Simulation summary

* Al3In2GaTe3Se3, sheet: PBEsol alloy formation energy referenced to the corresponding In₅GaTe₃Se₃ and Al₅GaTe₃Se₃ sheets -12.63 meV per atom